Computed values

## fluorite-type CoSi2 (Fm-3m), (111) surface, 18.6 Å film
DFT-PBE results
near-Fermi-level density of states (DOS, window half-width ≈ 0.2 eV): 0.493 states/eV per atom

## monoclinic WMoSi4 (100) surface (C2/m), slab thickness = 12.1 Å
DFT-PBEsol results
near-Fermi-level density of states (DOS, window half-width ≈ 0.2 eV): 0.447 states/eV per atom

## LuIn3 (Pm-3m), (111) surface, 5.2 Å film
DFT-PBE results
remark: doubtful
near-Fermi-level density of states (DOS, window half-width ≈ 0.2 eV): 0.795 states/eV per atom

## orthorhombic PdNiSi2 (010) surface (Pmmn), slab thickness = 4.9 Å
DFT (r2SCAN) results
near-Fermi-level density of states (DOS, window half-width ≈ 0.2 eV): 0.373 states/eV per atom

## rhombohedral GaBNSb (R3m)
DFT-PBE results
near-Fermi-level density of states (DOS, window half-width ≈ 0.2 eV): 0.123 states/eV per atom

## TiAl3-type Pd3In (100) surface, slab thickness = 6.1 Å
DFT-PBEsol results
near-Fermi-level density of states (DOS, window half-width ≈ 0.2 eV): 0.752 states/eV per atom

## orthorhombic IrPt (010) surface (Pmmn), slab thickness = 7.7 Å
DFT (r2SCAN) results
near-Fermi-level density of states (DOS, window half-width ≈ 0.2 eV): 1.284 states/eV per atom

## rhombohedral TaSiC2 (R3m)
RPBE results
near-Fermi-level density of states (DOS, window half-width ≈ 0.2 eV): 0.382 states/eV per atom
avg. Fermi velocity vF: 3.676 10⁵ m/s

## tetragonal HfTi2N3 (110) surface (I4/mmm), slab thickness = 4.3 Å
DFT-PBEsol results
near-Fermi-level density of states (DOS, window half-width ≈ 0.2 eV): 0.498 states/eV per atom

## Ni (Fm-3m), (111) surface, 6.0 Å film
DFT (r2SCAN) results
near-Fermi-level density of states (DOS, window half-width ≈ 0.2 eV): 0.995 states/eV per atom
spin polarization near the Fermi level: -70.71 %
maximum atom-resolved spin moment: 0.795 Bohr magnetons

## Cu2TlS2 (I4/mmm), (101) surface, 10.7 Å film
DFT-PBEsol results
near-Fermi-level density of states (DOS, window half-width ≈ 0.2 eV): 0.519 states/eV per atom

## tetragonal CuSnO2 (P4mm), 2D sheet, 3-layer
PBE+D2 results
remark: doubtful
near-Fermi-level density of states (DOS, window half-width ≈ 0.2 eV): 0.336 states/eV per atom

## monoclinic HfTiSi2 (010) surface (P21/m), slab thickness = 5.6 Å
DFT-PBEsol results
near-Fermi-level density of states (DOS, window half-width ≈ 0.2 eV): 0.526 states/eV per atom

## titanium monosilicide, thin (100)-oriented layer, ca. 7 Å thick
DFT (LDA) results
near-Fermi-level density of states (DOS, window half-width ≈ 0.2 eV): 0.707 states/eV per atom

## monoclinic MoReS3Se (Pm)
r²SCAN+D3(BJ) results
near-Fermi-level density of states (DOS, window half-width ≈ 0.2 eV): 0.496 states/eV per atom

## hexagonal Ti3S4 (0001) surface (P63/m), slab thickness = 8.4 Å
DFT-PBE results
near-Fermi-level density of states (DOS, window half-width ≈ 0.2 eV): 0.772 states/eV per atom